Simulation summary

Compound & Space group & System & Method & Computed widest gap near the Fermi level [eV] & Computed gap between filled and empty levels [eV] & experimental value \\
\hline
ZnSnP$_{2}$ (zinc tin diphosphide) & P$\bar{4}$m2 & neutral P-on-Zn antisite defect (P$_{\mathrm{Zn}}$), 32-atom cell & r²SCAN & 0.509 & 0.000 & ZnSnP2 (chalcopyrite, I-42d): band gap = 1.45 eV (300 K, direct, undoped) \\